Simulation summary

crystal; symmetry; case; method; result; lab value
Pb2ZrNbO6; Fm-3m; ε_biax = +1.6% in the (001) plane; PET-MAD-S 1.6 (machine-learned potential); "strain energy 7.838 meV/atom; mean in-plane normal stress in the tension-positive convention 5.476 GPa"; -
MnSnSe3; R3; -; r2SCAN; magnetization M 0.8 Bohr magnetons per atom; -
SnSi2CGe2; Cm; -; PBE; "minimum first-shell coordination distance d_min of Sn 2.259 angstrom; longest Sn–X distance (X = first-shell neighbor) 2.259 angstrom"; -
VNi2Pb; Fm-3m; -; PBE; V/N 15 Å^3/atom; -
HgGa2S4; Aem2; -; PBEsol; "mass density 5.021 g/cm3; lattice parameter a 7.763 angstrom; b-axis lattice constant 7.611 angstrom; c-axis lattice parameter 10.48 angstrom"; HgGa2S4 (defect chalcopyrite, I-4): density = 5 g/cm³
Ga2AlP3; Imm2; shear strain of +4.5% between the [001] and [100] directions; PBE; "lowest zone-centre optic mode frequency (negative when imaginary) 100.8 cm⁻¹; average ε∞ 9.760"; -
YSc3InN5; Cm; -; LDA; conduction-band effective mass 0.37 mₑ; -
Sc4LiPb; P-6m2; -; PBEsol; average DOS within approximately ±0.2 eV of the Fermi level 1.547 states/eV per atom; -